DFT results

Calculations on Cd2SSe (P-4m2) ((001) biaxial strain, ε = -2.4%) with DFT (PBE) yield a lattice constant a of 4.175 Å, a lattice constant c of 6.248 Å, a density of 5.122 g/cm³, a mean distance to the nearest neighbour of 2.586 Å, a shortest distance from Cd to its first shell of neighbours of 2.565 Å and a longest distance from Cd to its first shell of neighbours of 2.651 Å.
With DFT (PBE), we obtain for Ni2AsSb (P-6m2) (uniaxial strain ∥ [11-20]: -1.5%) a density of states within about 0.2 eV of the Fermi level of 0.501 states/eV per atom, a mean Fermi velocity of 5.963 10⁵ m/s, an energy relative to the unstrained cell of 1.166 meV/atom and a uniaxial stress, positive in tension of -1.500 GPa.